Computed values

Task: estimate the hybrid DFT (HSE06) result for Ca2TiO4 (space group P4122).
Answer: formation energy -3.20 eV/atom

Q: What does r2SCAN+SOC give for La6InPb2 (space group P-62m)?
A: The formation energy is -0.59 eV/atom.

Task: estimate the DFT (PBEsol) result for FeMn (space group No. 221).
Answer: formation energy 0.09 eV/atom

Q: What does DFT (r2SCAN) give for Pd4Cu3Ga (space group No. 139)?
A: The formation energy is -0.35 eV/atom.

Task: estimate the PET-OMat-S (machine-learned potential) result for Pb3VN3 (space group No. 63).
Answer: formation energy 0.19 eV/atom

Q: What does DFT (r2SCAN) give for MgGaInSe2STe (space group P1)?
A: The formation energy is -0.86 eV/atom.

Q: What does rVV10 give for C2H6N4O2 (space group No. 14)?
A: The formation energy is -0.36 eV/atom.

Task: estimate the DFT (r2SCAN) result for Cu5Zn4Ga (space group No. 123).
Answer: formation energy -0.09 eV/atom